First-principles data

| formula | space group | case | observed | theory | remark | result |
|---|---|---|---|---|---|---|
| PbSi4C5 | R3m | +2.4% biaxial strain in the (0001) plane, other dimensions held | - | PBE+D3 | - | hole effective mass m_h* harmonically averaged over directions 0.623 m₀; strain energy 19.68 meV/atom; average in-plane stress (tensile positive) 10.57 GPa |
| barium strontium cadmium arsenide (BaSrCd4As4) | P-3m1 | at 2 GPa | - | PBE | doubtful: the gap is so narrow that the bands may be inverted | hole effective mass m_h* harmonically averaged over directions 0.070 m₀ |
| gallium nitride (GaN) | P63/mmc | at 1.5 GPa | GaN (wurtzite, P63mc) at ambient pressure: hole mass = 0.8 m_e (approximate) | LDA (VWN) | - | hole effective mass m_h* harmonically averaged over directions 1.575 m₀ |
| HfZrSiGeO8 | Cm | - | - | r²SCAN | - | hole effective mass m_h* harmonically averaged over directions 4.616 m₀ |
| cubic SrTiO3 | Pm-3m | - | - | PBEsol | doubtful | hole effective mass m_h* harmonically averaged over directions 1.137 m₀ |
| GaAl3PAs3 | R3m | +1% biaxial strain in the (0001) plane | - | PBE | - | hole effective mass m_h* harmonically averaged over directions 0.195 m₀; strain energy 2.167 meV/atom; average in-plane stress (tensile positive) 1.535 GPa |
| tungsten molybdenum oxide (W2MoO9) | Cmmm | +1.6% uniaxial strain along [001], other dimensions held | - | PBE | doubtful: the gap is so narrow that the bands may be inverted | hole effective mass m_h* harmonically averaged over directions 1.950 m₀ |
| sodium magnesium selenide (Na2MgSe2) | Ibam | - | - | PBEsol | doubtful | hole effective mass m_h* harmonically averaged over directions 0.562 m₀ |
| Li8S3O | Pm-3m | +1.5% biaxial strain in the (001) plane | - | PBEsol | - | hole effective mass m_h* harmonically averaged over directions 0.757 m₀; strain energy 2.006 meV/atom; average in-plane stress (tensile positive) 1.645 GPa |
| Ge2In2O5 | P-3m1 | - | - | r2SCAN+rVV10 | - | hole effective mass m_h* harmonically averaged over directions 1.180 m₀ |
| aluminum yttrium nitride (Al2YN3) | Immm | - | - | PBE | - | hole effective mass m_h* harmonically averaged over directions 0.403 m₀ |
| CdPbSeTe | P3m1 | - | - | PBE | - | hole effective mass m_h* harmonically averaged over directions 0.525 m₀; elastic tensor component C11 39.08 GPa; elastic tensor component C12 26.44 GPa; elastic tensor component C13 29.66 GPa; elastic tensor component C33 36.19 GPa |
| Cs4HfSnCl12 | R-3m | - | - | LDA | doubtful | hole effective mass m_h* harmonically averaged over directions 1.335 m₀ |
| cubic PbHfO3 | Pm-3m | - | - | LDA | doubtful | hole effective mass m_h* harmonically averaged over directions 1.558 m₀ |
| lithium tantalum niobium oxide (Li2TaNbO6) | R3 | +1.5% biaxial strain in the (10-10) plane | - | PBEsol | doubtful | hole effective mass m_h* harmonically averaged over directions 1.758 m₀ |
| thallium bismuth fluoride (Tl3BiF6) | Fm-3m | at 2 GPa | - | PBE | - | hole effective mass m_h* harmonically averaged over directions 0.363 m₀ |
| copper indium gallium oxide (Cu2InGaO4) | P2/m | - | - | LDA | doubtful | hole effective mass m_h* harmonically averaged over directions 1.056 m₀ |
| indium gallium phosphide (In2GaP3) | Cm | Cm order | - | r²SCAN | - | hole effective mass m_h* harmonically averaged over directions 0.213 m₀ |
| wurtzite SnC | P63mc | +1.5% biaxial strain in the (0001) plane, other dimensions held | - | GLLB-SC | - | hole effective mass m_h* harmonically averaged over directions 0.168 m₀ |
| K3TaNb2O9 | Cm | +1% biaxial strain in the (100) plane | - | PBEsol | doubtful | hole effective mass m_h* harmonically averaged over directions 1.797 m₀ |
| GaB3N3P | P3m1 | on the lattice of AlB3N3P | - | r2SCAN+rVV10 | - | hole effective mass m_h* harmonically averaged over directions 0.558 m₀ |
| Sc4N3F3 | C2 | +1% uniaxial strain along [100] | - | PBEsol | - | hole effective mass m_h* harmonically averaged over directions 2.263 m₀; strain energy 0.323 meV/atom; uniaxial stress σ (positive in tension) 0.826 GPa |
| ZrSnSSe3 | P3m1 | -2.4% biaxial strain in the (0001) plane | - | r2SCAN+rVV10 | - | hole effective mass m_h* harmonically averaged over directions 0.487 m₀; strain energy 13.83 meV/atom; average in-plane stress (tensile positive) -3.809 GPa |
| Ga2Al2GeO8 | Cm | - | - | PBE | doubtful | hole effective mass m_h* harmonically averaged over directions 3.676 m₀ |